DFT results

PET-MAD-S 1.6 (machine-learned potential) gives v_Ge⁰ (site 1 of 5) in Zr4AlGe7 (C2) (48-atom cell, μ_i = μ_i(pure element)) an energy of formation of 2.09 eV. r2SCAN+D3(BJ) predicts that v_Bi⁰ in YIrBi (P31m) (27-atom cell, μ_i = μ_i(pure element)) has an energy of formation of 2.22 eV. PET-OMat-S (machine-learned potential) predicts that a neutral W-on-Zn antisite in Nb6WZn (I4/mmm) (32-atom cell, from the pure elements) has an energy of formation of -0.52 eV. DFT (PBEsol) predicts that v_Ga⁰ (site 3 of 5) in Ca2Ga7Ge (P-4m2) (30-atom cell, μ_i = μ_i(pure element)) has an energy of formation of 0.47 eV. HSE06 hybrid DFT predicts that v_Cu⁰ in TaIr2Cu (P4/mmm) (32-atom cell, μ_i = μ_i(pure element)) (remark: doubtful: it includes the strain energy of another functional's geometry) has an energy of formation of 1.83 eV. r2SCAN meta-GGA predicts that a neutral Hg-on-Zn antisite (next to 3 S and 1 Se) in HgZn2SSe2 (P3m1) (24-atom cell, from the pure elements) has an energy of formation of 1.22 eV. SevenNet-0 (machine-learned potential) gives a neutral Y interstitial in Y4FeGa12 (Im-3m) (34-atom cell, from the pure elements) an energy of formation of 0.71 eV. DFT (PBEsol) predicts that Co_Fe⁰ (next to 4 Fe, 4 Mn and 4 Ni) in MnFe4CoNi2 (P2/m) (32-atom cell, μ_i = μ_i(pure element)) (remark: doubtful) has an energy of formation of 0.06 eV. DFT-LDA predicts that v_Cu⁰ (next to 10 Zn) in MgCu3Zn9 (P-1) (26-atom cell, μ_i = μ_i(pure element)) (remark: doubtful: it includes the strain energy of another functional's geometry) has an energy of formation of 1.47 eV. MACE-MPA-0 (machine-learned potential) predicts that v_Se⁰ (next to 4 Zn) in MgZn2Se3 (I-4m2) (30-atom cell, μ_i = μ_i(pure element)) has an energy of formation of 3.59 eV. DFT (PBEsol) predicts that a neutral Pt-on-Au antisite (next to 5 Ag, 7 Au and 1 Pt) in PtAu8Ag6 (R-3) (30-atom cell, from the pure elements) has an energy of formation of 0.20 eV. HSE06 hybrid DFT gives v_O⁰ (2-fold site) in zinc metatitanate (P-1) (30-atom cell, μ_i = μ_i(pure element)) (remark: doubtful: a label or description may not fit the structure that was computed) an energy of formation of 4.71 eV.